Calculated properties

U2MoWN8 in I4/mmm / HSEsol (remark: doubtful: the cell and its end members may not have kept one structure) / ΔE_mix vs. P4/mmm UWN4 and P4/mmm UMoN4: 0.387 meV per atom